DFT results

compound	space group	functional	result
tetragonal intermetallic CrFeZn2	No. 99	DFT (r2SCAN)	principal EFG component Vzz at the Cr site -2.22 ×10²¹ V/m²; (Vxx − Vyy)/Vzz at the Cr site 0.00; size of the Cr NMR quadrupolar coupling CQ 8.05 MHz; highest zero-field quadrupole resonance frequency of the Cr nuclei 4.03 MHz; principal EFG component Vzz at the Fe site 3.14 ×10²¹ V/m²; (Vxx − Vyy)/Vzz at the Fe site 0.53
tetragonal francium magnesium fluoride Fr3Mg2F7	No. 139	DFT (r2SCAN)	mean atoms-in-molecules (AIM) basin volume for Fr 34.1 Å^3; mean atoms-in-molecules (AIM) basin volume for Mg 5.0 Å^3; mean atoms-in-molecules (AIM) basin volume for F 14.6 Å^3
cubic intermetallic La3Bi	No. 221	r²SCAN+rVV10	elastic shear modulus 24.1 GPa; Young's modulus E 61.8 GPa; Poisson's ratio ν 0.28; ρ_calc 8.15 g/cm³; bulk modulus of elasticity 47.4 GPa; universal anisotropy index (5G_V/GR + KV/KR − 6) 0.75
tetragonal intermetallic Ag2Au3	No. 83	DFT (r2SCAN)	mean atoms-in-molecules (AIM) basin volume for Ag 15.6 Å^3; mean atoms-in-molecules (AIM) basin volume for Au 18.6 Å^3
monoclinic barium palladium zirconium selenide BaPdZrSe3	No. 11	r²SCAN+rVV10	Se 4p-band center vs. EF (occupied states) -3.51 eV
orthorhombic Na5CuO2(OH)2	No. 62	DFT (r2SCAN)	energy offset between the first and second valence bands 0.00 eV
CuMnO3F	C2/m	r²SCAN+U	size of the Mn NMR quadrupolar coupling CQ 15.2 MHz; highest zero-field quadrupole resonance frequency of the Mn nuclei 4.41 MHz; principal EFG component Vzz at the F site 14.9 ×10²¹ V/m²; (Vxx − Vyy)/Vzz at the F site 0.34
rhombohedral rubidium scandium zirconium selenide Rb3Sc3ZrSe8	No. 166	hybrid DFT (HSE06)	theoretical minimum vertical gap between the valence and conduction bands 1.85 eV; theoretical band gap with SOC 1.69 eV; theoretical lowest direct bandgap including spin-orbit interaction 1.69 eV
tetragonal intermetallic VMo8	No. 139	DFT (r2SCAN)	elastic shear modulus 121 GPa; Young's modulus E 316 GPa; Poisson's ratio ν 0.30; ρ_calc 9.82 g/cm³; bulk modulus of elasticity 264 GPa; universal anisotropy index (5G_V/GR + KV/KR − 6) 0.31
tetragonal intermetallic YbCu4Al8	No. 139	DFT (r2SCAN)	energy width ΔE of the hyperbolic window 0.00 eV; ⟨ε2^inter⟩ (800–2500 nm) 55
orthorhombic intermetallic Rh3Pt3Sn2	No. 47	DFT (r2SCAN)	average Bader charge of Rh -0.18 e; average Bader charge of Pt -0.55 e; average Bader charge of Sn 1.09 e
monoclinic SrSeS2	No. 15	r²SCAN+rVV10	Se 4p PDOS per atom integrated over occupied states 4.0; S 3p PDOS per atom integrated over occupied states 4.8; sulfur 3p band centre (filled states only, valence band top at zero) -2.72 eV
cubic intermetallic NbRhIrZn	No. 216	DFT (r2SCAN)	ε′(633 nm) 16; imaginary part of the relative permittivity at 633 nm 23
hexagonal Hf3Ru3GeSi2	No. 189	DFT (r2SCAN)	volume 16 A^3/atom
tetragonal intermetallic VCrRu	No. 129	DFT (r2SCAN)	formation energy -0.1 eV atom⁻¹
Ag2Ru2O7	C2/m	DFT (r2SCAN)	hole mass along an axis tilted 4° from [10−1] 1.3 mₑ; hole effective mass along [010] 3.2 mₑ; hole mass along an axis tilted 3° from [101] 5.1 mₑ
C2H3CdCl2N3S	P21/c	r²SCAN+rVV10	formation energy -0.4 eV atom⁻¹
trigonal potassium mercury aluminum fluoride KHgAlF6	No. 163	r²SCAN + SOC	SOC-induced valence-band spin splitting 0.00 meV; valence-band spin-splitting strength αv 0.00 eV Å; spin splitting of the conduction band 0.00 meV; coefficient α of the linear-in-k spin splitting in the conduction band 0.00 eV Å
Ba2Pt4AgSn3	P-4m2	DFT (r2SCAN)	ε′(633 nm) -4.5; imaginary part of the relative permittivity at 633 nm 15
Rb2AgCaCl6	P4/mmm	r²SCAN+rVV10	net magnetic moment μ 0.0 Bohr magnetons per atom
monoclinic ruthenium iridium silicide RuIrSi2	No. 8	DFT (r2SCAN)	ρλ figure of merit along the worst transport axis 31.1 ×10⁻¹⁶ Ω m²
Ca5AgSn4	P4/mmm	DFT (r2SCAN)	electronic density of states at the Fermi level N(EF) 0.35 per eV per atom
monoclinic barium samarium chloride BaSmCl5	No. 15	r²SCAN+rVV10	energy offset between the first and second valence bands 0.30 eV
orthorhombic terbium nickel germanide Tb3NiGe2	No. 62	DFT (r2SCAN)	Tb 5d partial density of states at the Fermi level per eV per Tb atom 0.48; Ni 3d partial density of states at the Fermi level per eV per Ni atom 0.28; Ge 4s partial density of states at the Fermi level per eV per Ge atom 0.006; Ge 4p partial density of states at the Fermi level per eV per Ge atom 0.19